Simulation summary

Within HSE06, HfZr4Au in P4/mmm is found to have a formation energy of -0.16 eV/atom.
tetragonal Hf2SiAs3 in P-4m2 was studied in PBEsol, where its resistivity at 300 K equals 29.9 μΩ cm.
orthorhombic ordered In2S2Te0.5Se0.5 in Imm2 (under +3% shear between [010] and [001]) was studied in TPSSh, where its calculated band gap equals 2.34 eV.
Within DSH+SOC, Pb2MgS2Se in P-3m1 is found to have a calculated band gap of 0.53 eV.
Ca2Rh3Li in R-3m was studied in r2SCAN, where its volume equals 17.8 Å³/atom.
monoclinic barium strontium platinum iodide (BaSrPtI) in P21/m was studied in OFR2 (remark: doubtful: it includes the strain energy of another functional's geometry), where its energy of mixing from Sr2PtI and Ba2PtI in the P21/m structure equals -14.50 meV/atom.
rhombohedral ordered MoS1.75Te0.25 in R3m was studied in GFN1-xTB (tight binding) (remark: without LO-TO splitting), where its highest zone-center phonon equals 366 cm-1.
tetragonal Zr2Cd3 intermetallic in P4/nmm was studied in MACE-MPA-0 (machine-learned potential), where its bulk modulus equals 66 GPa.
Within PBEsol, In4PAsSb2 in P-4m2 is found to have a lowest optical phonon at the zone centre (negative if imaginary) of 36.21 cm⁻¹.
rhombohedral potassium lutetium niobium oxide (KLu2NbO6) in R3 was studied in MACE-MPA-0 (machine-learned potential) (remark: without LO-TO splitting), where its highest zone-center phonon equals 657 cm-1.
trigonal lithium yttrium telluride (LiYTe2) in P-3m1 was studied in MACE-MPA-0 (machine-learned potential), where its lowest optical phonon at the zone centre (negative if imaginary) equals 84.87 cm⁻¹.
AuInSn in P42/mmc was studied in MS-B86bl, where its formation energy equals -0.26 eV/atom.
Within MACE-MPA-0 (machine-learned potential), MgScSi2 in P4/mmm is found to have a formation energy of -0.33 eV/atom.
La2OTe2 in Ibam was studied in DD-PBE0+SOC, where its calculated band gap equals 0.63 eV.
rhombohedral CaYSeS in R3m (under +2.4% shear between [0001] and [1-100]) was studied in PBEsol (remark: without LO-TO splitting), where its highest zone-center phonon equals 292 cm-1.
Within r2SCAN, trigonal ordered Ga0.25In0.75As in P-3m1 (under +1.5% shear between [1-100] and [0001]) is found to have a lowest optical phonon at the zone centre (negative if imaginary) of 36.64 cm⁻¹.
trigonal hafnium zirconium niobium nitride (Hf2ZrNbN4) in P3m1 was studied in PBEsol, where its volume equals 11.2 Å³/atom.
rhombohedral Nb3Mo4 intermetallic in R-3m was studied in PBEsol, where its bulk modulus equals 238 GPa.
Within LDA, hexagonal NiSn intermetallic in P63/mmc (ε = +1.5% along [0001], all other strain components zero) is found to have a calculated band gap of 0.00 eV.
tetragonal calcium gold oxide (CaAu2O4) in I41/a was studied in HISS+SOC, where its calculated band gap equals 4.22 eV.
monoclinic HfSnGe2O8 in Cm was studied in HSE06, where its calculated band gap equals 4.33 eV.
tetragonal potassium sodium zinc telluride (KNaZnTe2) in I-4m2 was studied in PBEsol, where its elastic constant C13 equals 10.50 GPa, its elastic constant C33 equals 35.52 GPa, its elastic constant C44 equals 3.93 GPa, its Poisson's ratio (Hill average) equals 0.329, its longitudinal speed of sound in a polycrystal equals 2.740 km/s and its transverse speed of sound in a polycrystal equals 1.383 km/s.
orthorhombic Ta3CN2 in Amm2 was studied in HSE06, where its density of states within about 0.2 eV of the Fermi level equals 0.165 states/eV per atom.
triclinic Rb3LuBr4Cl2 in P-1 was studied in PET-OMat-S+D3(BJ) (machine-learned potential), where its transverse speed of sound in a polycrystal equals 1.232 km/s and its elastic Debye temperature equals 123.6 K.